| formula | space group | system | method | remark | result |
|---|---|---|---|---|---|
| Ti2Sn3S4Se6 | P1 | Ga substituting for Sn (next to 2 S and 4 Se), 1 in 6 | HSE06+D3(BJ) | - | calculated max. energy gap near EF 0.581 eV; calculated E_gap (HOMO-LUMO) 0.000 eV |
| MgCdZnSe3 | P3m1 | Ga substituting for Zn (site 2 of 2), 1/6 substitution | HSE06 | doubtful | total spin magnetic moment of the cell 0.500 Bohr magnetons; largest on-site spin moment 0.153 Bohr magnetons |
| BaTa3NbO6 | Pmmm | - | SevenNet-l3i5 (machine-learned potential) | - | ΔH_mix relative to BaNb4O6 (P4/mmm) and BaTa4O6 (P4/mmm) -14.33 meV atom⁻¹ |
| L12 FePd3 | - | Al substituting for Fe, 1/8 substitution | MS-PBEl | doubtful: it includes the strain energy of another functional's geometry | energy of substitution -2.01 eV |
| Sc4Pd2Ag(0001) surface | R-3m | 7.4 Å thick layer | PBEsol | - | electron work function 2.79 eV |
| Y4SnBi2 | I-42d | Al substituting for Sn, 1/4 substitution | r2SCAN+SOC | doubtful: it includes the strain energy of another functional's geometry | energy of substitution 1.12 eV |
| Cr2Rh3Zn(101) surface | P4/mmm | 8.5 Å thick layer | HSE12s | - | calculated band-gap energy 0.00 eV |
| alpha-Ta | - | substitutional Y atom, 1/32 substitution | r2SCAN | - | DOS within ~0.4 eV of EF 1.260 states/eV per atom |
| CaAg2In | P6_3/mmc | - | SevenNet-l3i5 (machine-learned potential) | - | single-crystal elastic constant C44 18.46 GPa; Poisson's ratio (Voigt–Reuss–Hill average) 0.333; longitudinal wave velocity of the polycrystalline aggregate 3.425 km/s; S-wave velocity of the polycrystalline material 1.714 km/s; θD from elastic constants 199.3 K |
| rutile SnO2 | - | Lu substituting for Sn, 1/8 substitution | SOGGA11 | doubtful | total spin magnetic moment of the cell 0.337 Bohr magnetons; largest on-site spin moment 0.036 Bohr magnetons |
| CoPt2O6 | - | (10-10) film, roughly 13 angstroms thick, using the ordered phase's crystallographic axes, outermost oxygen atoms replaced by sulfur | HSE06 | - | net spin moment 0.41 μB per atom |
| Ba3In2Bi4(010) surface | C2/m | 4.9 Å thick layer | r2SCAN | - | electron affinity (EA) 2.90 eV |